formula & space group & method & median energy of the optical transitions [eV] \\
\hline
lithium hexafluorotitanate (Li$_2$TiF$_6$) & Fm-3m, cubic & PBEsol & 8.642 \\
CsRbMgSe$_2$ & I-4m2, tetragonal & AM05 & 4.543 \\
Be$_2$TeO & Cmmm, orthorhombic & TM & 5.620 \\
KSrSb & P4/nmm, tetragonal & r²SCAN & 3.569 \\